| Crystal | System | Functional | Remark | Quadrupole coupling C_Q of ⁷¹Ga [MHz] |
|---|---|---|---|---|
| amorphous InGaZnO4 | Ga atom (bonded to 4 O; 3.42 Å from the defect) at an O vacancy (charge 0; the missing O was bonded to 3 In and 1 Ga; nearest metals Ga at 1.4 Å, In at 1.9 Å, In at 2.2 Å, In at 2.6 Å and Ga at 3.4 Å) | HSE06 on r²SCAN geometries | such values missed their lab check; a learned potential made the glass | 17.0 |